DFT results

* Sc12GaAl3 [P4/mmm], Mn substituting for Sc (site 3 of 5), 1 in 24: MS-PBEl (remark: doubtful: it includes the strain energy of another functional's geometry) substitution energy E_sub -0.12 eV
* La9Ru4In5 [I4/mmm], point defect Mg(In) (8-fold site), sublattice concentration 1/10: DFT (r2SCAN) substitution energy E_sub 1.32 eV
* Ba2Zn2Al [C2/m], point defect Ag(Zn) (9-fold site), sublattice concentration 1/12: hybrid DFT (HSE06) (remark: doubtful: it relaxed to a cell whose proportions differ from the given one's by over 8%) substitution energy E_sub -0.14 eV
* Ta4W3 [R-3m], point defect Zr(Ta) (next to 4 Ta and 4 W), sublattice concentration 1/16: DFT-LDA (remark: doubtful: it includes the strain energy of another functional's geometry) substitution energy E_sub 0.71 eV
* Sc5As4Se [C2/m], Sb substituting for As (site 2 of 2), 1 in 12: DFT (PBEsol) substitution energy E_sub 1.19 eV
* Ti6Ru5Ir [Immm], point defect Sc(Ti) (next to 2 Ir and 6 Ru), sublattice concentration 1/12: DFT (r2SCAN) substitution energy E_sub 0.02 eV
* ZnIn2SnAs4 [I-42m], point defect Cd(Zn), sublattice concentration 1/4: DFT (r2SCAN) substitution energy E_sub 0.26 eV
* Mg2AuSn [P4/mmm], point defect Ag(Au), sublattice concentration 1/8: DFT (r2SCAN) substitution energy E_sub 0.82 eV
* NbAu2 [P6/mmm], point defect Li(Au), sublattice concentration 1/18: r²SCAN+SOC (remark: doubtful: it includes the strain energy of another functional's geometry) substitution energy E_sub -0.23 eV
* delafossite AgInO2, point defect W(Ag), sublattice concentration 1/7: DFT (r2SCAN) (remark: doubtful: the run may have ended in a false, metastable or unconverged electronic or spin state) substitution energy E_sub 2.40 eV
* Zr3PtPd2Al3 [P31m], Ni substituting for Pd, 1 in 6: DFT (r2SCAN) substitution energy E_sub 0.40 eV
* La3Y2Sn3 [P63/mcm], point defect Cd(Sn), sublattice concentration 1/12: DFT (PBEsol) substitution energy E_sub 1.63 eV
* AuCoS2 [P63/mmc], Pb substituting for Co, 1 in 8: DFT (PBEsol) substitution energy E_sub 2.90 eV
* Ta2N [P-31m], point defect S(N) (site 2 of 2), sublattice concentration 1/9: hybrid DFT (HSE06) (remark: doubtful: it includes the strain energy of another functional's geometry) substitution energy E_sub 3.11 eV
* W3Mo3Al2 [Pmm2], point defect In(Al) (site 1 of 2), sublattice concentration 1/8: PET-OMAD-S (machine-learned potential) substitution energy E_sub 1.73 eV
* Cs2PoI6 [Fm-3m], point defect Ta(Po), sublattice concentration 1/4: DFT (r2SCAN) substitution energy E_sub -0.85 eV